- WZrB4 (space group P6/mmm, No. 191): DFT (r2SCAN) magnetic moment 0.00 μB per atom